First-principles data

Q: What does DFT (r2SCAN) give for a (10-11)-oriented rhombohedral Ag6CrF12 surface in R-3, rhombohedral?
A: The WF is 6.20 eV.

Task: estimate the DFT (r2SCAN) result for LiHoGe in P-62m.
Answer: volume per atom 20.0 A^3/atom

Q: What does diffusion Monte Carlo on cohesion (with LDA's fixed nodes, against r²SCAN) give for monoclinic Ba2P7I in P21/m, monoclinic?
A: The cohesive energy correction ΔE_coh from diffusion quantum Monte Carlo is -0.09 eV/atom.

Task: estimate the DFT (r2SCAN) result for a (11-20)-oriented trigonal Ti3MoGa2 surface in P-3m1, trigonal.
Answer: WF 4.53 eV

Q: What does DFT (r2SCAN) give for orthorhombic BaNi2Si2 in Cmcm, orthorhombic?
A: The enthalpy of formation is -0.59 eV/atom.

Q: What does DFT (r2SCAN) give for a (001)-oriented tetragonal CaCo2Ge2 surface in I4/mmm, tetragonal?
A: The WF is 1.92 eV.

Q: What does hybrid DFT (HSE06) give for Na2ZnSi2O6 in Fdd2?
A: The computed Eg^dir is 5.92 eV.

Q: What does DFT (r2SCAN) give for a (01-15)-oriented rhombohedral Nb3N2 surface in R-3c, rhombohedral?
A: The E_surf is 2.64 J/m2.

Q: What does r²SCAN+rVV10 give for BaMg2P2 in P-3m1?
A: The computed band gap is 1.45 eV.

Q: What does DFT (r2SCAN) give for defect chalcopyrite ZnIn2Se4?
A: The magnetic moment is 0.00 μB/atom.

Task: estimate the r²SCAN+U result for monoclinic Sr2FeTaO6 in P21/c, monoclinic.
Answer: magnetic moment 0.00 μB/atom

Q: What does DFT (r2SCAN) give for rhombohedral LiMgH3 in R3c, rhombohedral?
A: The enthalpy of formation is -0.34 eV/atom.